DFT results

ThAl2Ba3O8 (P21, No. 4), temperature: 600 by HSE06 => κL,c (600 K, BTE, HSE06) 0.98 W/mK